First-principles data

Formula  Symmetry  Method  Result
La5Rh4Si10  P4/mbm  r2SCAN  mean Bader basin volume V$_{Bader}$ of La 20.6 Å^3; mean Bader basin volume V$_{Bader}$ of Rh 20.2 Å^3; mean Bader basin volume V$_{Bader}$ of Si 18.9 Å^3
intermetallic Y$_{3}$Mg$_{2}$Ga  P$\bar{3}$m1  r2SCAN  plasma energy 2.91 eV; rms electron group velocity at E$_{F}$ 3.22 ×10⁵ m/s; product of resistivity and mean free path 19.9 ×10⁻¹⁶ Ω m²; lowest free-carrier plasma energy 2.86 eV; largest intraband plasma frequency 2.94 eV; product of resistivity and electron mean free path along the most favourable axis 18.8 ×10⁻¹⁶ Ω m²
Na$_{2}$YNpTe$_{4}$ (sodium yttrium neptunium telluride)  P2/m  HSE06  calculated E$_{g}$ (direct) 1.66 eV
C6H10N4O8S2Zn  P-1  r²SCAN+rVV10  mean Bader basin volume V$_{Bader}$ of Zn 8.9 Å^3; mean Bader basin volume V$_{Bader}$ of C 9.9 Å^3; mean Bader basin volume V$_{Bader}$ of O 16.3 Å^3; mean Bader basin volume V$_{Bader}$ of N 12.0 Å^3; mean Bader basin volume V$_{Bader}$ of H 3.3 Å^3; mean Bader basin volume V$_{Bader}$ of S 5.0 Å^3